First-principles data

r²SCAN+D3(BJ) predicts that C$_{6}$HI$_{2}$N$_{3}$O$_{6}$ (#5) (external pressure of 1.5 GPa) has a calculated energy band gap of 1.9 eV.

r²SCANh predicts that PdS$_{2}$O$_{5}$ (#15) has a calculated energy band gap of 1.9 eV.

HSE predicts that B5AlN4P2 (R3) (-1% biaxial strain in the (0001) plane) has a calculated energy band gap of 3.2 eV.

GGA-PBEsol predicts that Li$_{2}$GeTe$_{3}$ (#8) (ordered Imm2 structure) has a calculated energy band gap of 0.0 eV.

HSE predicts that La$_{3}$NdTe$_{4}$Cl$_{4}$ (#2) has a calculated energy band gap of 1.1 eV.

r²SCAN gives HgGaSe2 (I4/mcm) (at 6 GPa) a calculated energy band gap of 0.0 eV.

GGA-PBEsol predicts that K$_{2}$VCl$_{5}$Br (#107) has a calculated energy band gap of 0.0 eV.

HSE06+D3(BJ) predicts that C$_{8}$H$_{4}$As$_{2}$ (#14) (external pressure of 1.5 GPa) (remark: doubtful: it relaxed to a cell whose proportions differ from the given one's by over 8%) has a calculated energy band gap of 1.4 eV.